Computed values

Task: estimate the GGA-PBEsol result for Ge2SbInTe5 in P3m1 (+2.4% biaxial strain in the (0001) plane, other dimensions held).
Answer: density of states within about 0.4 eV of the Fermi level 0.265 states/eV per atom